Computed values

When amorphous solid Ta₄₈C₁₂N₄₀ (melt-and-quench method) is calculated with PBEsol (remark: some light atoms bonded to each other; a learned potential made the glass), the density of states at the Fermi energy N(E_F) is 0.32 states/(eV atom).
We ran r2SCAN + T-matrix on the Ga vacancy in β-Ga₂O₃ (tetrahedrally coordinated Ga site, charge state -3) (remark: not checked against measurements; the defect's scattering is probably a little low; a charged defect's resonance can depend on the cell's size; the change in the bonds probably reaches beyond the atoms calculated; a lower structure may have been missed; this charge state may not be the stable one) and found that its frequency of the lowest phonon-scattering resonance, sharp or broad, determined from scattering phase shifts is 3.1 THz.
When an O atom (bonded to 2 Ga and 1 Zn; to 1 In, 2 Ga and 1 Zn without the defect; 3.20 Å from the defect) at an O vacancy with one H 2.4 Å away (charge -1; as H on metal; the missing O was bonded to 2 In, 1 Ga and 1 Zn; the metals nearest to the vacant site are In at 1.7 Å, Ga at 1.9 Å, Zn at 2.3 Å, In at 2.6 Å and Zn at 3.4 Å) in amorphous In-Ga-Zn-O (In:Ga:Zn = 1:3:6) is calculated with HSE06 on r2SCAN geometries (remark: such values missed their lab check; a learned potential made the glass; it may ionize in a larger cell; metals trap two of the electrons, and in HSE06 such forms are almost never as stable as charge +1), the C_Q(¹⁷O) is 4.73 MHz.
When Mg_Hf-Cuᵢ in baddeleyite-type HfO₂ (charge +2, spin 1/2, about C1 symmetry, nucleus: Mg with 7 O at 2.02 to 2.44 Å and 1 Cu at 2.49 Å, part of the defect, 2.15 Å from the atom with the most spin) is calculated with HSE06 (remark: the isotropic part lacks core polarization), the A_iso(²⁵Mg) is 2.06 MHz and the ²⁵Mg axial hyperfine parameter b (A∥ = a + 2b) is -0.31 MHz.
We ran ωB97M-V/SMD//B3LYP-D4 on aqueous Si–Si bond cleavage in Si(SiH₃)₂(OH)-SiH₃ (a cluster model of silicon) by H2O with the assistance of NH₃ (microsolvated by 3 additional H2O, c(etchant) = 1 mol/L, direct path without an adduct) (remark: this method missed its lab check) and found that its electronic part (gas phase) of the Gibbs activation barrier at 25 °C is -18.0 kJ mol⁻¹, its contribution of implicit solvation to the free energy of activation at 25 °C is 24.2 kJ mol⁻¹, its ZPE correction to the activation free energy at 25 °C is 1.9 kJ mol⁻¹, its thermal enthalpy contribution to the Gibbs free energy of activation at 25 °C is -2.5 kJ mol⁻¹ and its −TΔS‡ at 25 °C is 60.3 kJ mol⁻¹.
When antimony cluster containing 4 atoms, supported on iridium(111) (before reaction with the surface) is calculated with RPBE (remark: the same calculation in r2SCAN+rVV10 missed its lab check), the E(heaped or upright) − E(flat-lying) is 2.82 eV.
When an O atom (bonded to 3 In and 1 Zn; 2.98 Å from the defect) at interstitial H (charge -1; as a hydroxyl; nearest metals Zn at 2.4 Å, In at 2.6 Å, In at 2.9 Å, In at 3.0 Å and In at 3.0 Å) in amorphous indium zinc oxide with an atomic In:Zn ratio of 5:1 is calculated with LAK on r2SCAN geometries (remark: such values missed their lab check; a learned potential made the glass; the structure isn't a minimum in HSE06; it may ionize in a larger cell; metals trap two of the electrons, and in HSE06 such forms are almost never as stable as charge +1; includes a lasting rearrangement of the glass), the C_Q(¹⁷O) is 2.42 MHz.
We ran HISS on hydrogen at an interstitial site near the junction of orthorhombic-phase HfO₂(100) and amorphous Al₂O₃ (0.2 Å into the amorphous Al2O3 from interface 1, bonded to 1 O at charge +1, bonded to 2 Al at charge -1, Fermi level at the VBM of orthorhombic HfO2, against H2 molecules) (remark: one site in one model; its depth differs with its charge; not checked against measurements) and found that its ΔE_f, charge state -1 is 5.65 eV.